NaAlTe2 (sodium aluminum telluride) [Ibam], (010) facet by r2SCAN+rVV10 -> surface energy γ 0.3 J m-2